SiH2(NEt2)2 adsorbed on bare NiSi(010), in the setting Pnma, whose b is the shortest axis (coverage 0.44 per nm², intact) was studied in vdW-DF2 (remark: not checked against measurements; the thin slab distorts; the surface is metastable, as it has a lower form), where its adsorption energy E_ads (negative = exothermic) equals -0.59 eV.
Within rev-vdW-DF2//r2SCAN+rVV10, SiMe4 adsorbed on Si(111), with one H on each top Si atom (non-dissociative adsorption, θ = 0.87 nm⁻²) (remark: not checked against measurements) is found to have an adsorption energy E_ads (negative = exothermic) of -0.28 eV.
Within ωB97M-V//r2SCAN+rVV10, Mo(C6H6)2 on hydroxylated α-Al2O3(0001) with 15.3 bridging OH per nm² (non-dissociative adsorption, θ = 0.73 nm⁻²) (remark: not checked against measurements) is found to have an adsorption energy E_ads (negative = exothermic) of -0.94 eV.
EtSH adsorbed on Co(0001), with a full layer of H in fcc hollows (coverage 1.19 per nm², intact) was studied in vdW-DF2 (remark: not checked against measurements), where its adsorption energy E_ads (negative = exothermic) equals -0.33 eV.
Within CCSD(T)-corrected RPA+rSE//r2SCAN+rVV10, EtSH adsorbed on β-Si3N4(0001) with 6.0 F and 6.0 NH per nm² (non-dissociative adsorption, θ = 0.67 nm⁻²) (remark: not checked against measurements) is found to have an adsorption energy E_ads (negative = exothermic) of -0.41 eV.
HfI4(ads) on freestanding ML-MoS2 (non-dissociative adsorption, θ = 0.72 nm⁻²) was studied in HSE06-D3//r2SCAN+rVV10 (remark: not checked against measurements), where its adsorption energy E_ads (negative = exothermic) equals -1.10 eV.
SiH3(NMe2) adsorbed on amorphous HfO2 with 6.7 OH per nm² (non-dissociative adsorption, θ = 0.84 nm⁻²) was studied in RPBE-D3//r2SCAN+rVV10 (remark: not checked against measurements; one small patch, and a learned potential made the glass), where its adsorption energy E_ads (negative = exothermic) equals -0.91 eV.
SiH2I2 on dehydrated amorphous SiO2 with strained, exposed Si and 1.4 free OH/nm² (non-dissociative adsorption, θ = 0.69 nm⁻²) was studied in rev-vdW-DF2//r2SCAN+rVV10 (remark: the same calculation in r2SCAN+rVV10 missed its lab check; one small patch, and a learned potential made the glass; the surface is metastable, as it has a lower form; at best metastable, as a reacted form is lower in r2SCAN+rVV10), where its adsorption energy E_ads (negative = exothermic) equals -0.60 eV.
CH3CHO on Ru(0001) was studied in rev-vdW-DF2 (remark: this method missed its lab check), where its E_ads (negative if bound) equals -1.22 eV and its ΔE_f (vs. CH4(g), H2O(g), H2(g)) equals 1.33 eV.
atomic H adsorbed on fluorinated monoclinic ZrO2(-111), with 18.0 F per nm² (areal density of adsorbates: 0.75 nm⁻²) was studied in r2SCAN+rVV10 in VASP (remark: not checked against measurements; the surface is metastable, as it has a lower form; a bond of the surface opens), where its adsorption energy E_ads (negative = exothermic) equals -1.08 eV and its adsorption energy referenced to half a gas-phase H2 molecule equals 1.26 eV.
Within r2SCAN+rVV10, HCOOH/RuO2(110), clean surface (non-dissociative adsorption, θ = 0.85 nm⁻²) (remark: this method missed its lab check; the slab's magnetism is unchecked; the slab's magnetism is probably much exaggerated; at best metastable, as a reacted form is lower in r2SCAN+rVV10) is found to have an adsorption energy E_ads (negative = exothermic) of -1.49 eV.
Within r2SCAN+rVV10, N* on Ge(100)-(2×1) (1 OH + 1 H per dimer, all OH on the same side of the row) (areal density of adsorbates: 0.78 nm⁻²) (remark: not checked against measurements; the gap nearly closes, so it's sensitive to the cell and method; at best metastable, as a reacted form is lower in r2SCAN+rVV10; a bond of the surface opens) is found to have an adsorption energy E_ads (negative = exothermic) of -3.48 eV and an adsorption energy referenced to half a gas-phase N2 molecule of 1.31 eV.
HCl adsorbed at the bare TiN(111) surface terminated by Ti atoms (non-dissociative adsorption, θ = 1.08 nm⁻²) was studied in r2SCAN+rVV10 (remark: this method missed its lab check; the slab's magnetism is unchecked; the slab's magnetism is probably much exaggerated; at best metastable, as a reacted form is lower in r2SCAN+rVV10), where its adsorption energy E_ads (negative = exothermic) equals -0.41 eV.
Within rev-vdW-DF2, SiH3OCH(CH2N(CH3)2)(CH3) adsorbed on Si-terminated NiSi2(111) (remark: this method missed its lab check; some starts fell apart, so it may be short-lived) is found to have an E_ads (negative if bound) of -0.90 eV and an E_form relative to CH4, NH3, H2O, SiH4 and H2 gases of 2.93 eV.
adsorbed H2 on Si-terminated CoSi2(111) carrying 8.1 pre-adsorbed Cl per nm² (surface cell area 1.12 nm²) was studied in optB88-vdW//rev-vdW-DF2 (remark: the same calculation in rev-vdW-DF2 missed its lab check on clean surfaces; the surface itself rearranges), where its E_ads (negative if bound) equals -0.06 eV and its adsorption energy penalty vs. the clean surface (positive = weaker binding) equals 0.01 eV.
Within rev-vdW-DF2, C2H6 on N-terminated ε-TaN(10-11) (remark: this method missed its lab check) is found to have an E_ads (negative if bound) of -0.58 eV and a ΔE_f [CH4(g)/H2(g) reference] of 0.14 eV.
Si(NMe2)4 adsorbed on bare Cu(111) (coverage 1.14 per nm², intact) was studied in rev-vdW-DF2 (remark: the same calculation in r2SCAN+rVV10 missed its lab check), where its adsorption energy E_ads (negative = exothermic) equals -0.82 eV.
Within optB88-vdW//rev-vdW-DF2, atomic I adsorbed on Ru/Si-terminated CsCl-type RuSi(110) (remark: the same calculation in rev-vdW-DF2 missed its lab check) is found to have an E_ads (negative if bound) of -2.67 eV and a ΔE_f [HI(g)/H2(g) reference] of -1.59 eV.
Rh(MeCp)(chd) adsorbed on Rh(111) (chd: 1,3-cyclohexadiene) was studied in r2SCAN+rVV10//rev-vdW-DF2 (remark: the same calculation in rev-vdW-DF2 missed its lab check; the slab's lower magnetic state isn't used), where its E_ads (negative if bound) equals -1.73 eV and its energy of formation from Rh(s), CH4(g) and H2(g) equals 12.95 eV.
Within RPBE//rev-vdW-DF2, IrF6 adsorbed on Ir(111) precovered with 3.9 NH per nm² (1.03 nm² cell) (remark: the same calculation in rev-vdW-DF2 missed its lab check on clean surfaces; the layer has a lower arrangement that the search missed; the search may have missed a lower arrangement of the layer) is found to have an E_ads (negative if bound) of -1.82 eV and an adsorption energy penalty vs. the clean surface (positive = weaker binding) of -0.61 eV.
Hf(NEt2)4 adsorbed on bare Mo(110) (non-dissociative adsorption, θ = 0.65 nm⁻²) was studied in vdW-DF2 (remark: the same calculation in r2SCAN+rVV10 missed its lab check), where its adsorption energy E_ads (negative = exothermic) equals -0.75 eV.
WF6/AlN(10-10), clean surface (non-dissociative adsorption, θ = 1.08 nm⁻²) was studied in r2SCAN+rVV10 (remark: not checked against measurements; partly dissociated, with a bond stretched by over 18%; at best metastable, as a reacted form is lower in r2SCAN+rVV10), where its adsorption energy E_ads (negative = exothermic) equals -4.04 eV.
Within RPBE-D3//r2SCAN+rVV10, WF6 adsorbed on bare amorphous InGaZnO4 (coverage 0.86 per nm², intact) (remark: not checked against measurements; partly dissociated, with a bond stretched by over 18%; one small patch, and a learned potential made the glass; a bond of the surface opens) is found to have an adsorption energy E_ads (negative = exothermic) of -1.50 eV.
Within r2SCAN+rVV10 in VASP, pyridine adsorbed on a free monolayer of WS2 (non-dissociative adsorption, θ = 0.72 nm⁻²) (remark: not checked against measurements) is found to have an adsorption energy E_ads (negative = exothermic) of -0.48 eV.